1. Al(N(CH3)2)(Me-amd) adsorbed on Al/Ni-terminated NiAl(110), Me-amd: N,N'-dimethylacetamidinate: rev-vdW-DF2 closest Al(ads)–Ni(surf) contact 2.36 Å, d_min(Al_ads-Al_surf) 2.81 Å, closest N(ads)–Al(surf) contact 2.06 Å, Al–N bond distance in the adsorbate 1.94 Å, longest C-N bond length in the adsorbate 1.48 Å, Al–C bond distance in the adsorbate 2.35 Å